Formula, Space group, System, expt., Method, Result
rock-salt TaC, Fm-3m, at 10 GPa, TaC (Fm-3m) at ambient pressure: electron–phonon coupling constant 0.62, DFT (r2SCAN), electron-phonon interaction constant lambda 0.869; electron mean free path at 300 K 4.300 nm
Cd3O4Zn, Pm-3m, -, -, DFT-PBEsol, volume 12 Å³ per atom